Crystal, Symmetry, Functional, Result
orthorhombic Ga6 Ge2 S3 Si1, #33, r²SCAN, formation energy -0.4 eV per atom
AlOs(CN)5, Imm2, "r2SCAN, of the electrons alone, at long wavelengths", birefringence 0.066; refractive index 1.721